DFT results

According to DFT-r2SCAN, a Zn atom (bonded to 4 O; 3.48 Å from the defect) at an O vacancy holding two H (charge 0; as two H on metals; the missing O was bonded to 2 In, 1 Ga and 1 Zn; nearest metals In at 2.1 Å, Zn at 2.2 Å, Ga at 2.3 Å, In at 2.6 Å and Zn at 3.0 Å) in amorphous InGaZnO4 (remark: such values missed their lab check; a learned potential made the glass) has a zinc-67 quadrupolar coupling C_Q of -16.6 MHz and a η_Q of 0.81.